Calculated properties

An O atom (bonded to 3 In and 1 Zn at 2.01 to 2.23 Å) in InGaZnO4 in a low-density amorphous state at 5.24 g/cm³ (defect-free, melt-quenched sample 4) was studied in LAK on r²SCAN geometries (remark: such values missed their lab check; a learned potential made the glass), where its nuclear quadrupole coupling constant C_Q of ¹⁷O equals 2.75 MHz.